Crystal & Symmetry & Functional & Energy of mixing from CGeSi3 and PbGeSi3 in the Imm2 structure [meV/atom] \\
\hline
PbCGe2Si6 & #8 & r2SCAN & 75.73 \\